DFT results

Cs3LaI4Br2 (space group P42/m) was studied in DD-r²SCANH with spin-orbit coupling, where its theoretical bandgap equals 5.52 eV.
NaGeClF2 (space group P2_1/m, No. 11) was studied in an optimally tuned hybrid with spin-orbit coupling, where its theoretical bandgap equals 5.71 eV.
Within DFT (r2SCAN), Li5AuN2 (space group P-3m1, No. 164) is found to have a theoretical bandgap of 0.43 eV.
Within hybrid DFT (HSE06), InGaSeS (space group P63mc) is found to have a theoretical bandgap of 1.59 eV.
BaMg(CO3)2 (space group R-3m) was studied in hybrid DFT (HSE06), where its theoretical bandgap equals 6.04 eV.
Within DFT (r2SCAN), YAgS2 (space group R-3m, No. 166) is found to have a theoretical bandgap of 2.36 eV.
CaAlSiH (space group P3m1) was studied in hybrid DFT (HSE06), where its theoretical bandgap equals 0.89 eV.
Within DD-r²SCANH, Li2TiO3 (space group Imm2, No. 44) is found to have a theoretical bandgap of 4.99 eV.
Within hybrid DFT (HSE06), BaY2Si2O7F2 (space group P-1, No. 2) is found to have a theoretical bandgap of 7.00 eV.
Within hybrid DFT (HSE06), NbSe2IBr (space group Cm) is found to have a theoretical bandgap of 1.79 eV.
Within DFT (r2SCAN), ordered Na0.5Li1.5Ge (space group P6_3/mmc, No. 194) is found to have a theoretical bandgap of 0.00 eV.
Ga2PSe (space group P-3m1, No. 164) was studied in hybrid DFT (HSE06), where its theoretical bandgap equals 1.27 eV.